Calculated properties

According to rev-vdW-DF2, the band of the Mo-Cl stretch of Cl bonded to Mo (mixed with the skeletal bend at Mo bonded to Cl, two O and Si; one mode per cell) at the reacting site after the step Si-H* + MoO2Cl2 → Si-MoO2Cl* + HCl on H-terminated Si(111) (one H per surface Si atom) (1.2 nm² supercell) (remark: the product may have lower forms) has a mean length of the stretching bonds of 2.262 Å.

According to ωB97M-V without VV10//ωB97X-D3(BJ), gaseous pyrazine has a dipole moment of 0.00 D and a mean static electronic polarizability of 8.73 Å³.

According to DFT (PBEsol), TiSi2 [Fddd] (C54, lattice parameters b < a < c, under purely uniaxial tensile stress in the [100] direction) has a true tensile stress (at 1% tensile strain) of 3.21 GPa, a true tensile stress (at 2.5% tensile strain) of 7.56 GPa, a true tensile stress (at 5% tensile strain) of 13.6 GPa, a true tensile stress (at 7.5% tensile strain) of 18.2 GPa, a true tensile stress (at 10% tensile strain) of 21.7 GPa and a true tensile stress (at 12.5% tensile strain) of 23.9 GPa.

According to DFT (r2SCAN), layered hexagonal (held flat) Al0.83Sc0.17N with La on 12.5% of the cation sites (stress-free, one quasi-random Al34Sc8La6N48 cell) (remark: not checked against measurements) has an energy relative to the wurtzite phase of 204.4 meV per formula unit.

According to r²SCAN+rVV10, Sc-doped layered hexagonal AlN (8.33% of cation sites, layers held flat) (-2% biaxial strain relative to the wurtzite phase's (0001) plane, one Al44Sc4N48 SQS cell) has a mean Bader charge of Al of 2.53 e, a mean Bader charge of Sc of 1.84 e and a mean Bader charge of N of -2.47 e.

According to RPBE//rev-vdW-DF2, the reaction AlClI2* → AlI2* + Cl* on Al/Rh-terminated RhAl(110) (remark: a pose with a barely broken bond is lower; the saddle has no imaginary mode on a rigid slab) has an activation barrier from the adsorbed reactant of 0.11 eV.

At the r²SCAN + Boltzmann transport with a constant mean free path level, L12 Tl3Y (r2SCAN lattice parameters and atomic positions) (remark: this method missed its lab check; the mean Hall coefficient's sign depends on the scattering that is assumed; the bands' parts of the mean Hall coefficient nearly cancel, so unequal scattering could change even its sign) shows an ordinary weak-field Hall coefficient at 295 K (negative if electron-like) of 0.522 ×10⁻¹⁰ m³/C.

According to r²SCAN-D4//ωB97X-D3(BJ), the reaction Ru(C6H6)2(g) + e⁻ → Ru(C6H6)(g) + C6H6⁺(g) + 2e⁻ (remark: not checked against measurements) has a thermochemical threshold energy at 0 K of 11.06 eV.